First-principles data

Crystal & Space group & System & Method & Remark & Result \\
\hline
A15 Ta$_{3}$Sb(100) surface & - & - & DFT-r2SCAN & - & work function 3.85 eV \\
CaY2Te4 & P2/m & - & DFT-HSE06 & - & lattice thermal conductivity along a at 300 K by the Boltzmann equation in HSE06 3.28 W/(m K); lattice thermal conductivity along b at 300 K by the Boltzmann equation in HSE06 3.93 W/(m K); lattice thermal conductivity along c at 300 K by the Boltzmann equation in HSE06 2.31 W/(m K); free path beyond which half of the heat is carried at 300 K by the Boltzmann equation in HSE06 23.4 nm; mean lattice thermal conductivity with one isotope of each element at 300 K by the Boltzmann equation in HSE06 3.10 W/(m K); share of the heat-carrying phonons' scattering that is by four-phonon collisions at 300 K by the Boltzmann equation in HSE06 7.3 % \\
Ca$_{3}$Pd$_{2}$Bi$_{3}$ & #63 & - & DFT-r2SCAN & - & shear modulus 25 GPa; Young's modulus 66 GPa \\
Zn4BeS5 & I-4m2 & - & r2SCAN+rVV10 & - & volume 18.3 Å³ per atom \\
CuIn$_{2}$Se$_{4}$ & #227 & - & DFT-r2SCAN & - & logarithmic mean energy of the phonons that couple in r2SCAN 10.9 meV; product of λ and the phonons' mean square energy in r2SCAN 39 meV² \\
Ti4GeN2 & Cmcm & (130) surface & DFT-PBEsol & - & surface energy 1.73 J/m² \\
Zn$_{2}$SiTe$_{4}$ & #82 & temperature: 300 & Boltzmann equation in r2SCAN & - & mean lattice thermal conductivity in r2SCAN at 300 K 5.32 W/(m K); lattice thermal conductivity in its worst direction at 300 K by the Boltzmann equation in r2SCAN 4.15 W/(m K); ratio of the best direction's lattice thermal conductivity to the worst's at 300 K by the Boltzmann equation in r2SCAN 1.42; mean width of the phonons, as a share of their frequency, at 300 K by the Boltzmann equation in r2SCAN 0.84 %; share of the lattice thermal conductivity that is tunnelling between modes at 300 K by the Boltzmann equation in r2SCAN 0.84 % \\
TiFeCo$_{2}$ & #225 & - & DFT-r2SCAN & - & energy of formation -0.31 eV per atom \\
Mn$_{3}$NiP$_{2}$ & #189 & - & DFT-r2SCAN & the magnetic order is undecided & largest atomic moment 3.49 μB; magnetisation 0.72 T; size of the spin polarisation at Fermi level 21 %; lead of parallel spins over the best other order -35 meV per magnetic atom \\
BaIn$_{4}$Se$_{7}$ & #31 & - & r2SCAN+rVV10 & - & net moment 0.00 μB per atom \\
Sc$_{5}$SiTe$_{4}$ & #87 & - & r2SCAN+rVV10, with independent particles & - & film's extinction coefficient k at 365 nm 1.61; film's refractive index n at 365 nm 2.79 \\
ZrGe$_{2}$O$_{6}$ & #162 & carriers: electrons & PBEsol, with HSE06's band energies & - & electron mobility from full matrix elements, along the best axis 37 cm²/(V s); electron mobility in the basal plane, where the crystal is tetragonal, trigonal or hexagonal 37 cm²/(V s); electron mobility along c, where the crystal is tetragonal, trigonal or hexagonal 32 cm²/(V s); weighted electron mobility, the mobility times the density-of-states mass to the power 3/2 260 cm²/(V s); momentum relaxation time of electrons 20 fs; size of the Seebeck coefficient with 10¹⁸ electrons per cm³, by that model 620 μV/K \\
LiMnVO$_{4}$ & #63 & - & r2SCAN+U with the gap of HSE06, with independent particles & - & film's extinction coefficient k at 248 nm 0.54; film's refractive index n at 248 nm 2.80 \\
In$_{2}$AsP & #115 & - & DFT-r2SCAN & - & electronic permittivity by r2SCAN 11.26 \\
strontium peroxide (SrO$_{2}$) & #139 & - & DFT-r2SCAN & - & shear modulus 49 GPa; Young's modulus 124 GPa \\
Sr3Sb4O12 & Im-3m & - & DFT-r2SCAN & - & volume 14.1 Å³ per atom \\
Cd$_{4}$TeSe$_{3}$ & #25 & - & r2SCAN+rVV10 & - & volume 29.9 Å³ per atom \\
ErFe2Ge2 & I4/mmm & - & DFT-r2SCAN & - & volume 16.4 Å³ per atom \\
Ti$_{2}$VO$_{4}$ & #12 & temperature: 300 & Boltzmann equation in r2SCAN+U & without scattering by spins & mean lattice thermal conductivity in r2SCAN+U at 300 K 19.12 W/(m K); lattice thermal conductivity in its worst direction at 300 K by the Boltzmann equation in r2SCAN+U 14.44 W/(m K); ratio of the best direction's lattice thermal conductivity to the worst's at 300 K by the Boltzmann equation in r2SCAN+U 1.52 \\
Sc2Ni2Zn & P4/m & - & DFT-r2SCAN & - & energy of formation -0.43 eV per atom \\
La$_{3}$Zn$_{3}$Ga$_{2}$ & #63 & - & DFT-r2SCAN & - & density 6.58 g/cm³; energy above competing phases 26 meV/atom; cohesive energy 3.27 eV/atom; states at Fermi level 0.60 per eV per atom \\
Sr$_{3}$Ru$_{2}$O$_{9}$ & #2 & - & DFT-r2SCAN & - & volume 14.3 Å³ per atom \\
Rb$_{2}$AgCrCl$_{6}$ & #164 & - & DFT-r2SCAN & - & volume 28.1 Å³ per atom \\
cadmium pyroantimonate (Cd$_{2}$Sb$_{2}$O$_{7}$) & #227 & - & DFT-r2SCAN & without LO-TO splitting & top optical phonon 831 cm⁻¹ \\